rev-vdW-DF2 predicts that the band of the As-H stretch of AsH2 bonded to Ge (2 modes per cell) at the reacting site after the step AsH3(g) → AsH2* + H* (at two bonded surface atoms (bare Ge and bare Ge)) on otherwise H-covered Ge(110) (1.4 nm² cell) (remark: not checked against measurements; the product may have lower forms) has an infrared intensity (per cell, field normal to the surface) of 1.8 km/mol.

r2SCAN predicts that a Zn atom (bonded to 4 O; 3.24 Å from the defect) at interstitial H (charge -1; as a hydroxyl; nearest metals Zn at 2.5 Å, Zn at 2.5 Å, Zn at 3.2 Å, Ga at 3.6 Å and In at 3.6 Å) in low-density amorphous InGaZnO4 (4.75 g/cm³) (remark: such values missed their lab check; a learned potential made the glass; metals trap two of the electrons, and in HSE06 such forms are almost never as stable as charge +1) has a quadrupole coupling C_Q of ⁶⁷Zn of 23.5 MHz and a field-gradient asymmetry η of 0.79.

HSE06 on r²SCAN geometries gives a Zn atom (bonded to 5 O; to 4 O without the defect; 3.12 Å from the defect) at an O vacancy holding one H (charge -1; as H on metal; the missing O was bonded to 3 In and 1 Zn; nearest metals In at 1.7 Å, In at 2.3 Å, In at 2.5 Å, In at 2.5 Å and Zn at 3.5 Å) in amorphous In-Zn mixed oxide with a molar In-to-Zn ratio of 1:1 (remark: such values missed their lab check; a learned potential made the glass; it may ionize in a larger cell; metals trap two of the electrons, and in HSE06 such forms are almost never as stable as charge +1) a quadrupole coupling C_Q of ⁶⁷Zn of -19.0 MHz.

PBEsol gives Sr-substituted polar orthorhombic HfO2 with Sr on 3.12% of cation sites and 1.56% of the O sites vacant to compensate it (zero stress, single Hf31SrO63 SQS, lowest-energy unconstrained switching path found, 32 f.u. reversed) (remark: not checked against measurements) a switching barrier of 55.0 meV per formula unit.